First-principles data

crystal & space group & case & functional & volume [Å³/atom] \\
\hline
C$_4$Ge$_5$Si & Imm2 & at 3 GPa & GFN1-xTB (tight binding) & 14.3 \\